We ran PBE+D3(BJ) on the (100) surface plane of orthorhombic ordered Sn₀.₂₅Si₀.₂₅Ge₀.₅ [Pmn2₁] (film thickness: 10.3 Å, termination: H) and found that its ionization energy is 4.48 eV.
We ran PBEsol on a 2D sheet of ZrSSe (remark: doubtful) and found that its ionization energy is 5.75 eV.
When the (112̄0) surface plane of trigonal MgZn₂O₃ [P3m1] (thickness t = 6.4 Å) is calculated with LDA, the ionization energy is 5.96 eV.
When the N_O defect in a sheet of thallous oxide (dopant: N, 6.25%) is calculated with PBEsol, the ionization energy is 4.67 eV.
When the (010) surface plane of monoclinic SnGe₂Te₃ [Cm] (thickness t = 4.3 Å) is calculated with PBE, the ionization energy is 4.62 eV.
We ran LDA on a 2D sheet of trigonal WSSe [P3̄m1] (1L) (remark: doubtful) and found that its ionization energy is 5.32 eV.
When the (111) surface plane of cubic magnesium silicide (thickness t = 18.3 Å) is calculated with PBEsol, the ionization energy is 3.31 eV.
When the (010) surface plane of beta-digallium triselenide [Cc] (thickness t = 17.5 Å) is calculated with PBE, the ionization energy is 5.34 eV.